Simulation summary

When the reaction MoOF4(g) + 5/2 SiH(CH3)3(g) → Mo(s) + 2 SiF(CH3)3(g) + 1/2 SiF4(g) + CO(g) + 5/2 H2(g) + 1/2 CH4(g) is calculated with optB88-vdW//rev-vdW-DF2 (remark: this method missed its lab check, putting depositions too far uphill), the electronic energy of reaction is -1.63 eV, the ΔrG at 200 °C, pi = 1 bar for every gas is -3.62 eV, the ΔrG at 300 °C, pi = 1 bar for every gas is -3.97 eV and the ΔrG at 400 °C, pi = 1 bar for every gas is -4.33 eV. When the reaction Ru(cymene)(tmm)(g) + 19 O2(g) → Ru(s) + 14 CO2(g) + 10 H2O(g) (cymene: p-cymene, tmm: trimethylenemethane) is calculated with optB88-vdW//rev-vdW-DF2 (remark: this method missed its lab check, putting depositions too far uphill), the electronic energy of reaction is -78.74 eV, the ΔrG at 200 °C, pi = 1 bar for every gas is -80.68 eV, the ΔrG at 300 °C, pi = 1 bar for every gas is -81.18 eV and the ΔrG at 400 °C, pi = 1 bar for every gas is -81.68 eV.